HSE06 on r2SCAN geometries run on amorphous In-Ga-Zn-O (In:Ga:Zn = 1:3:2), O atom (bonded to 2 Ga and 1 Zn; 3.08 Å from the defect) at an O vacancy holding one H (charge -1; as H on metal; the missing O was bonded to 3 Ga; nearest metals Ga at 1.6 Å, Ga at 1.8 Å, Ga at 2.1 Å, Ga at 3.4 Å and Ga at 3.6 Å) (remark: such values missed their lab check; a learned potential made the glass; metals trap two of the electrons, and in HSE06 such forms are almost never as stable as charge +1) finished: quadrupole coupling C_Q of ¹⁷O = 6.09 MHz
r2SCAN with semicore states run on amorphous InGaZnO₄ (a-InGaZnO₄), O atom (bonded to 1 In, 1 Ga and 1 Zn at 1.93 to 2.09 Å), undefected host, quenched structure no. 2 (remark: such values missed their lab check; a learned potential made the glass) finished: quadrupole coupling C_Q of ¹⁷O = 3.27 MHz
HSE06 on r2SCAN geometries run on amorphous ternary oxide containing indium and zinc in a mole ratio of 1 to 5, O atom (bonded to 4 Zn; 1.93 Å from the defect) at interstitial H (charge +1; as a hydroxyl; nearest metals Zn at 2.5 Å, Zn at 2.5 Å, Zn at 2.5 Å, Zn at 2.6 Å and Zn at 2.7 Å) (remark: such values missed their lab check; a learned potential made the glass) finished: quadrupole coupling C_Q of ¹⁷O = -2.13 MHz
r2SCAN meta-GGA run on amorphous In-Ga-Zn-O (In:Ga:Zn = 1:1:4), O atom (bonded to 1 In, 1 Ga and 1 Zn; 3.08 Å from the defect) at interstitial H (charge -1; as H on metal; nearest metals In at 1.8 Å, Ga at 2.4 Å, Zn at 2.6 Å, Zn at 2.7 Å and Ga at 3.3 Å) (remark: such values missed their lab check; a learned potential made the glass; usually not the lowest form at this charge; the sign means little, as η is near 1) finished: quadrupole coupling C_Q of ¹⁷O = -3.75 MHz, field-gradient asymmetry η = 0.95
r2SCAN meta-GGA run on amorphous In-Ga-Zn-O (In:Ga:Zn = 5:1:3), O atom (bonded to 1 In and 2 Ga; 3.64 Å from the defect) at an O vacancy holding one H (charge -1; as H on metal; the missing O was bonded to 2 In, 1 Ga and 1 Zn; nearest metals In at 1.8 Å, In at 1.9 Å, In at 2.7 Å, In at 3.3 Å and Ga at 3.6 Å) (remark: such values missed their lab check; a learned potential made the glass; it may ionize in a larger cell; metals trap two of the electrons, and in HSE06 such forms are almost never as stable as charge +1) finished: quadrupole coupling C_Q of ¹⁷O = 3.69 MHz, field-gradient asymmetry η = 0.39
HSE06 on r2SCAN geometries run on amorphous In-Ga-Zn oxide (In:Ga:Zn = 4:2:3), O atom (bonded to 2 In and 1 Zn; 3.54 Å from the defect) at an O vacancy (charge +2; the missing O was bonded to 2 In, 1 Ga and 1 Zn; nearest metals Ga at 2.1 Å, In at 2.4 Å, In at 2.5 Å, Zn at 2.7 Å and In at 3.0 Å) (remark: such values missed their lab check; a learned potential made the glass) finished: quadrupole coupling C_Q of ¹⁷O = 5.87 MHz
LAK on r2SCAN geometries run on amorphous In-Ga-Zn-O (In:Ga:Zn = 10:1:1), O atom (bonded to 2 In, 1 Ga and 1 Zn; 3.96 Å from the defect) at interstitial H (charge -1; as H on metal; nearest metals In at 1.8 Å, In at 2.1 Å, Ga at 2.9 Å, In at 3.6 Å and In at 3.7 Å) (remark: such values missed their lab check; a learned potential made the glass; usually not the lowest form at this charge) finished: quadrupole coupling C_Q of ¹⁷O = 1.75 MHz
LAK on r2SCAN geometries run on amorphous In-Ga-Zn-O (In:Ga:Zn = 2:2:1), O atom (bonded to 2 In, 1 Ga and 1 Zn at 1.93 to 2.22 Å), undefected host, quenched structure no. 4 (remark: such values missed their lab check; a learned potential made the glass) finished: quadrupole coupling C_Q of ¹⁷O = 2.90 MHz
HSE06 on r2SCAN geometries run on amorphous In-Ga-Zn-O (In:Ga:Zn = 3:1:2), O atom (bonded to 2 In, 1 Ga and 1 Zn at 1.84 to 2.29 Å), undefected host, quenched structure no. 1 (remark: such values missed their lab check; a learned potential made the glass) finished: quadrupole coupling C_Q of ¹⁷O = -2.98 MHz
r2SCAN meta-GGA run on amorphous In-Ga-Zn-O (In:Ga:Zn = 2:3:1), O atom (bonded to 1 In and 2 Ga; 2.62 Å from the defect) at interstitial H (charge -1; as H on metal; nearest metals Ga at 1.6 Å, Zn at 1.7 Å, Ga at 2.5 Å, Ga at 3.0 Å and In at 3.0 Å) (remark: such values missed their lab check; a learned potential made the glass; usually not the lowest form at this charge; includes a lasting rearrangement of the glass) finished: quadrupole coupling C_Q of ¹⁷O = 3.63 MHz, field-gradient asymmetry η = 0.08
r2SCAN meta-GGA run on amorphous ternary oxide containing indium and gallium in a mole ratio of 3 to 1, O atom (bonded to 3 In and 1 Ga; 2.92 Å from the defect) at an O vacancy (charge 0; the missing O was bonded to 3 In and 1 Ga; nearest metals Ga at 1.5 Å, In at 1.8 Å, In at 2.4 Å, In at 3.3 Å and Ga at 3.3 Å) (remark: such values missed their lab check; a learned potential made the glass) finished: quadrupole coupling C_Q of ¹⁷O = 3.25 MHz, field-gradient asymmetry η = 0.07
LAK on r2SCAN geometries run on amorphous In-Ga-Zn oxide (In:Ga:Zn = 5:1:6), O atom (bonded to 2 In and 1 Zn; 2.56 Å from the defect) at interstitial H (charge -1; as H on metal; nearest metals In at 2.1 Å, In at 2.2 Å, In at 2.2 Å, In at 2.9 Å and Zn at 2.9 Å) (remark: such values missed their lab check; a learned potential made the glass; usually not the lowest form at this charge) finished: quadrupole coupling C_Q of ¹⁷O = 4.79 MHz
r2SCAN meta-GGA run on amorphous In-Ga-Zn-O (In:Ga:Zn = 1:1:2), O atom (bonded to 1 In and 2 Ga; 3.20 Å from the defect) at an O vacancy (charge 0; the missing O was bonded to 1 In, 1 Ga and 2 Zn; nearest metals Zn at 1.8 Å, Ga at 2.1 Å, In at 2.5 Å, Zn at 2.6 Å and Zn at 2.9 Å) (remark: such values missed their lab check; a learned potential made the glass) finished: quadrupole coupling C_Q of ¹⁷O = 4.45 MHz, field-gradient asymmetry η = 0.07
LAK on r2SCAN geometries run on amorphous ternary oxide containing indium and gallium in a mole ratio of 1 to 5, O atom (bonded to 1 In and 2 Ga; 2.55 Å from the defect) at an O vacancy holding two H (charge +2; as one H on metal and a hydroxyl; the missing O was bonded to 1 In and 3 Ga; nearest metals Ga at 1.9 Å, Ga at 2.2 Å, Ga at 2.3 Å, In at 2.5 Å and Ga at 3.6 Å) (remark: such values missed their lab check; a learned potential made the glass) finished: quadrupole coupling C_Q of ¹⁷O = 4.96 MHz
r2SCAN meta-GGA run on amorphous ternary oxide containing indium and zinc in a mole ratio of 2 to 1, O atom (bonded to 4 In; 3.25 Å from the defect) at interstitial H (charge -1; as a hydroxyl; nearest metals Zn at 2.3 Å, Zn at 2.5 Å, In at 2.7 Å, In at 2.9 Å and In at 2.9 Å) (remark: such values missed their lab check; a learned potential made the glass; it may ionize in a larger cell; metals trap two of the electrons, and in HSE06 such forms are almost never as stable as charge +1; includes a lasting rearrangement of the glass; the sign means little, as η is near 1) finished: quadrupole coupling C_Q of ¹⁷O = 1.23 MHz, field-gradient asymmetry η = 0.90
r2SCAN meta-GGA run on amorphous ternary oxide containing indium and zinc in a mole ratio of 1 to 3, O atom (bonded to 1 In and 3 Zn; 3.33 Å from the defect) at interstitial H (charge +1; as a hydroxyl; nearest metals Zn at 2.4 Å, Zn at 2.4 Å, Zn at 2.5 Å, Zn at 2.9 Å and Zn at 2.9 Å) (remark: such values missed their lab check; a learned potential made the glass) finished: quadrupole coupling C_Q of ¹⁷O = 2.30 MHz, field-gradient asymmetry η = 0.57
HSE06 on r2SCAN geometries run on amorphous In-Ga-Zn-O (In:Ga:Zn = 3:1:1), O atom (bonded to 2 In and 2 Ga; 3.72 Å from the defect) at an O vacancy holding two H (charge +2; as one H on metal and a hydroxyl; the missing O was bonded to 3 In; nearest metals In at 1.8 Å, In at 2.5 Å, In at 2.7 Å, Zn at 3.3 Å and In at 3.5 Å) (remark: such values missed their lab check; a learned potential made the glass) finished: quadrupole coupling C_Q of ¹⁷O = -2.56 MHz
r2SCAN meta-GGA run on amorphous ternary oxide containing indium and zinc in a mole ratio of 5 to 1, O atom (bonded to 3 In at 2.09 to 2.13 Å), undefected host, quenched structure no. 1 (remark: such values missed their lab check; a learned potential made the glass) finished: quadrupole coupling C_Q of ¹⁷O = 5.19 MHz, field-gradient asymmetry η = 0.55
LAK on r2SCAN geometries run on amorphous ternary oxide containing gallium and zinc in a mole ratio of 1 to 1, O atom (bonded to 1 Ga and 2 Zn; 3.47 Å from the defect) at an O vacancy holding two H (charge +2; as one H on metal and a hydroxyl; the missing O was bonded to 2 Ga and 1 Zn; nearest metals Ga at 1.7 Å, Ga at 2.1 Å, Zn at 2.2 Å, Zn at 3.3 Å and Zn at 3.5 Å) (remark: such values missed their lab check; a learned potential made the glass) finished: quadrupole coupling C_Q of ¹⁷O = 5.30 MHz
LAK on r2SCAN geometries run on amorphous In-Ga-Zn oxide (In:Ga:Zn = 2:1:2), O atom (bonded to 2 In, 1 Ga and 1 Zn; 2.52 Å from the defect) at an O vacancy holding one H (charge +1; as H on metal; the missing O was bonded to 1 In, 1 Ga and 2 Zn; nearest metals Zn at 2.0 Å, Zn at 2.0 Å, Ga at 2.2 Å, In at 2.9 Å and Zn at 3.1 Å) (remark: such values missed their lab check; a learned potential made the glass; includes a lasting rearrangement of the glass) finished: quadrupole coupling C_Q of ¹⁷O = 2.75 MHz
HSE06 on r2SCAN geometries run on amorphous Ga₂O₃ (a-Ga₂O₃), O atom (bonded to 3 Ga at 1.88 to 1.99 Å), undefected host, quenched structure no. 3 (remark: such values missed their lab check; a learned potential made the glass) finished: quadrupole coupling C_Q of ¹⁷O = 6.56 MHz
HSE06 on r2SCAN geometries run on amorphous In-Ga oxide (In:Ga = 1:1), O atom (bonded to 1 In and 2 Ga at 1.82 to 2.26 Å), defect-free, quenched sample 3 (remark: such values missed their lab check; a learned potential made the glass) finished: quadrupole coupling C_Q of ¹⁷O = 6.59 MHz
r2SCAN meta-GGA run on amorphous In-Ga-Zn oxide (In:Ga:Zn = 1:2:1), O atom (bonded to 2 In, 1 Ga and 1 Zn; 2.84 Å from the defect) at an O vacancy holding one H (charge +1; as H on metal; the missing O was bonded to 3 Ga; nearest metals Ga at 1.7 Å, Ga at 2.7 Å, Zn at 3.2 Å, Ga at 3.3 Å and Zn at 3.5 Å) (remark: such values missed their lab check; a learned potential made the glass; the sign means little, as η is near 1) finished: quadrupole coupling C_Q of ¹⁷O = 2.58 MHz, field-gradient asymmetry η = 0.91
r2SCAN meta-GGA run on amorphous ternary oxide containing indium and zinc in a mole ratio of 1 to 1, O atom (bonded to 2 In and 2 Zn at 2.00 to 2.32 Å), undefected host, quenched structure no. 2 (remark: such values missed their lab check; a learned potential made the glass) finished: quadrupole coupling C_Q of ¹⁷O = -2.45 MHz, field-gradient asymmetry η = 0.26